Simulation summary

Formula; Case; Functional; Remark; Zero-point vibrational contribution to the energy of reaction to the separated products [eV]
amorphous SiO2 with 4.1 OH per nm²; "reaction O-H* + (O)2Zr(C5H5)(NMe2)* → (O)3Zr(C5H5)* + HNMe2 (later ligand exchange; following O-H* + ZrCp(NMe2)3 → O-Zr(C5H5)(NMe2)2* + HNMe2 and then O-H* + O-Zr(C5H5)(NMe2)2* → (O)2Zr(C5H5)(NMe2)* + HNMe2; the grafted Zr is bonded to two O of the surface), 1.45 nm² cell"; r2SCAN+rVV10; "may be largely strain; one patch of a glass that a learned potential made"; -0.02